Simulation summary

| Formula | Case | Method | Remark | Result |
|---|---|---|---|---|
| amorphous InGaZnO4 | O atom (bonded to 2 Ga and 1 Zn; 3.71 Å from the defect) at an O vacancy (charge 0; the missing O was bonded to 2 Ga and 1 Zn; nearest metals Ga at 1.6 Å, Ga at 1.6 Å, Zn at 2.0 Å, Zn at 3.8 Å and In at 3.8 Å) | LAK on r²SCAN geometries | such values missed their lab check; a learned potential made the glass | quadrupole coupling C_Q of ¹⁷O 4.49 MHz |
| amorphous SiO2 bearing 4.1 OH groups per square nanometer | surface O atom (bonded to H and Si, and to Al of the adsorbate; donating an H bond to O; 0.1 Å below the adsorbate-free surface's top heavy atom) beside intact adsorbed AlMe2Cl, surface coverage 0.69 nm⁻² | r²SCAN ΔSCF on r²SCAN+rVV10 geometries | its lab check passed, but had no case like this; one small patch, and a learned potential made the glass; the surface is metastable, as it has a lower form | core-level O 1s binding energy (from the vacuum level of the adsorbate-free surface, calibrated to one measured line) 538.98 eV; core-level O 1s binding-energy shift (relative to the substrate's own line) 0.77 eV; initial-state part of the O 1s shift (relative to the substrate's own line) 0.60 eV; final-state (screening) part of the O 1s shift (relative to the substrate's own line) 0.17 eV |
| the aqueous cleavage of the Si-Cl bond of Si(OH)3-Cl by acid hydrolysis with H3O⁺ | 3 further explicit waters, etchant at 1 mol/L, associative path | DLPNO-CCSD(T)/CBS//B3LYP-D4 plus ωB97M-V/SMD solvation | this method missed its lab check; probably too high, as the hydronium must stay beside the bond | Gibbs energy barrier at 25 °C (largest rise from the reactants or any minimum reached first) 70.1 kJ/mol; log10 of the Eyring rate per bond in s⁻¹ (25 °C, 1 mol/L of etchant) 0.5 |
| monoclinic ZrO2 (P21/c) with 3.12% of its metal sites occupied by Sn and 3.12% of its O sites empty, the vacancies being uncompensated | 0 GPa, Zr31SnO62 quasirandom supercell, single configuration | LDA | not checked against measurements | mean static permittivity (at fixed strain) 19.8; mean optical permittivity 5.59; lowest principal static permittivity (at fixed strain) 16.5; middle principal static permittivity (at fixed strain) 20.8; highest principal static permittivity (at fixed strain) 22.0 |
| MoF5(ads) on Mo3Si(110) with Si termination | - | rev-vdW-DF2 | some starts fell apart, so it may be short-lived | zero-point energy change on adsorption 0.03 eV; net Bader charge on the adsorbate -2.17 e; work function change on adsorption (one adsorbate per 1.35 nm²) 0.81 eV; highest harmonic wavenumber of the adsorbate 615 cm-1 |
| reaction Al(Me-amd)* → Al* + Me-amd* on Al/Ni-terminated NiAl(110) | Me-amd: N,N'-dimethylacetamidinate | harmonic transition-state theory on r²SCAN+rVV10//rev-vdW-DF2 | the same calculation in rev-vdW-DF2 missed its lab check on barriers; the saddle has no imaginary mode on a rigid slab; DFT didn't follow the whole path | log10 of the forward rate constant in s⁻¹ (200 °C) -4.6; log10 of the forward rate constant in s⁻¹ (300 °C) -2.0; log10 of the forward rate constant in s⁻¹ (400 °C) -0.2; log10 of the backward rate constant in s⁻¹ (300 °C, per site at unit coverages) 10.7 |
| fcc Al | Au substitutional (Au_Al) | RPBE | the same calculation in PBEsol missed its lab check | relaxation volume 0.0 Å³; slope of the formation energy with tensile biaxial strain in the (111) plane 0 meV/%; slope of the formation energy with tensile strain under uniaxial stress along [100] 0 meV/% |
| α-Al2O3 | Zn-on-Al substitution (Zn_Al), charge +1, spin 1, about C3 symmetry, nucleus: Zn with 6 O at 1.93 to 2.08 Å, part of the defect, 2.08 Å from the atom with the most spin | r²SCAN on HSE06 geometries | the isotropic part lacks core polarization | isotropic ⁶⁷Zn hyperfine coupling a -48.9 MHz; axial ⁶⁷Zn hyperfine coupling b (A∥ = a + 2b) -0.44 MHz |
| substitutional Ni on the Al site at the Σ3 (111)[1-10] symmetric tilt grain boundary of CsCl-type RhAl | most energetically favourable site, 1 impurity atom per 0.61 nm² | r2SCAN | - | shortest Ni-Al distance from the solute 2.23 Å; shortest Ni-Rh distance from the solute 2.53 Å; Hirshfeld magnetic moment of the Ni solute 0.69 μB; Voronoi volume of the Ni solute 13.5 Å³ |
| hydrolytic Si–N scission mediated by aqueous NH3 in a Si(NH2)3-NH2 cluster representing silicon nitride | explicit solvation by 3 further H2O, 1 mol dm⁻³ etchant, by an associative mechanism | ωB97M-V/SMD//B3LYP-D4 | this method missed its lab check; ωB97M-V's Si-N barriers are far below those from measured etch rates | Gibbs energy barrier at 25 °C (largest rise from the reactants or any minimum reached first) 70.6 kJ/mol; log10 of the Eyring rate per bond in s⁻¹ (25 °C, 1 mol/L of etchant) 0.4; log10 of the second-order Eyring rate constant per bond in L mol⁻¹ s⁻¹ (25 °C, dilute limit) 0.4 |
| O vacancy with added N near the amorphous HfO2/amorphous In3GaZn2O8 interface | 0.1 angstroms inside the HfO2 (amorphous) from interface 1 | HSE06 | one site in one model | net spin moment (charge state +4) 1 μB; length of the N atom's shortest bond, to O (charge state +4) 1.293 Å; intrinsic atomic orbital (IAO) charge of the N atom (charge state +4) 0.06 e; largest Hirshfeld spin of one atom, on N (charge state +4) 0.47 μB |
| the reaction Ni(dmap)2(g) + 2 SiH2I2(g) → NiSi2(s) + 2 CH3N(CH3)CH2C(CH3)O(g) + H2(g) + 4 HI(g) | dmap: 1-dimethylamino-2-propoxide | rev-vdW-DF2 | this method missed its lab check, putting depositions too far uphill | electronic reaction energy 2.26 eV; reaction free energy with each gas at 1 bar (200 °C) -1.21 eV; reaction free energy with each gas at 1 bar (300 °C) -1.83 eV; reaction free energy with each gas at 1 bar (400 °C) -2.45 eV |
| 3-layer stack of GaS in AbbA BccB AbbA stacking | stacking sequence read from the bottom up, capital letters denote anions | rev-vdW-DF2 | not checked against measurements | spacing between the facing atomic planes of layers 1 and 2 (from the bottom) 3.124 Å; spacing between the facing atomic planes of layers 2 and 3 (from the bottom) 3.124 Å |
| amorphous In-Zn-O with In:Zn = 1:3 | O atom (bonded to 1 In and 3 Zn; 3.13 Å from the defect) at an O vacancy holding one H (charge +1; as H on metal; the missing O was bonded to 1 In and 3 Zn; nearest metals Zn at 1.9 Å, Zn at 2.0 Å, In at 2.3 Å, Zn at 2.4 Å and Zn at 3.1 Å) | r2SCAN | not checked against measurements; a learned potential made the glass; without the cell's charged background, about 0.2 eV higher per unit of positive charge; with the core hole its sign may differ | initial-state O 1s binding-energy shift (relative to its element's mean in the defect-free film) 0.32 eV; initial-state O 1s binding-energy shift (relative to the same atom without the defect) 0.18 eV |
| amorphous In-Ga oxide (In:Ga = 1:2) | O atom (bonded to 3 Ga at 1.87 to 1.99 Å), defect-free, quenched sample 2 | r2SCAN | such values missed their lab check; a learned potential made the glass | quadrupole coupling C_Q of ¹⁷O 3.63 MHz; field-gradient asymmetry η 0.51 |
| adsorbed layer of CH3 on Al-terminated Al3Ti(110) | 1.4 nm² surface supercell | rev-vdW-DF2 | - | work function (0.7 per nm²) 4.41 eV; mean Bader charge per adsorbate (0.7 per nm²) -0.71 e; work function (4.3 per nm²) 4.76 eV; mean Bader charge per adsorbate (4.3 per nm²) -0.69 e; work function (5.7 per nm²) 4.78 eV |
| H at the Ir(111)/Ti(0001) coincidence interface | solute coverage 1 atom per 1.02 nm², 16:13 coincidence cell, 13.9° rotation, Ti strained 2.7% and 2.7% | PBEsol | the same calculation in r2SCAN missed its lab check; an idealized interface, with no sites tried inside the Ti; the interface's composition is only metastable; a lower structure may exist; the conductor would break within itself first | Rice-Wang change in the work of separation per solute atom (negative if embrittling) (solute on the Ir fracture surface) 0.29 eV |
| H/Co(0001) adlayer system with atomic H | 0.85 nm² surface supercell | rev-vdW-DF2 | not checked against measurements | mean formation energy per adsorbate (16.5 per nm², against H2(g)) -0.48 eV; mean formation energy per adsorbate (18.8 per nm², against H2(g)) -0.47 eV; mean formation energy per adsorbate (21.2 per nm², against H2(g)) -0.39 eV; mean formation energy per adsorbate (23.5 per nm², against H2(g)) -0.33 eV |
| gaseous SiH2(OH2) | name: aquadihydridosilicon | binary-encounter-Bethe (BEB) theory on Hartree-Fock orbitals with an ωB97M-V threshold | not checked against measurements | peak total electron-impact ionization cross section 7.26 Å²; electron energy at the peak of the ionization cross section 59 eV |
| H/Si(001)-(2×1), H-covered everywhere but the reaction site | reaction SiH2Cl2(g) → SiHCl2* + H* (dissociative adsorption) at the two atoms of one dimer (bare Si and bare Si), surface cell area 2.36 nm² | transition-state theory on HSE06-D3(BJ)//r²SCAN+rVV10 | r2SCAN+rVV10 missed its lab check on barriers | log10 of the rate constant of crossing the barrier in s⁻¹ (from the adsorbed state, 800 °C) 11.7; log10 of the rate constant of crossing the barrier in s⁻¹ (from the adsorbed state, 1000 °C) 11.7 |
| gaseous HfCl2(OH) | name: dichloro(hydroxo)hafnium | ωB97M-V//ωB97X-D3(BJ) | - | Hf 5d share of the extra electron's orbital in the relaxed anion 46 %; Hf 6s share of the extra electron's orbital in the relaxed anion 45 %; share of the extra electron's orbital in the relaxed anion that lies outside the free atoms' occupied shells 6 %; root-mean-square radius of the extra electron's orbital in the relaxed anion 2.1 Å |
| amorphous SiOC (9 at.% C, no H, modeled as Si42C10O64) | one H2O molecule, lowest-energy interstitial site of one cell, centre 2.11 Å from the nearest pristine host atom, shortest contact with the host O···Si 1.85 Å | rev-vdW-DF2 on r²SCAN+rVV10 geometries | not checked against measurements; the glass is a bond-switching model; for the intact gas, which may also react with the glass | solution energy (from the free gas, negative if bound) -0.75 eV |
| isolated cobalt adatom on the (111) surface of copper subjected to 3% tensile biaxial strain | - | r²SCAN+rVV10 | not checked against measurements | hopping diffusion barrier in the easiest direction 0.044 eV |
| gas-phase reaction Ru(CH3)Cp(CO)2 → Ru(CH3)Cp(CO) + CO | - | optB88-vdW//PBE0-D3(BJ) | the same calculation in ωB97M-V missed its lab check | reaction enthalpy at 298 K 221.5 kJ/mol |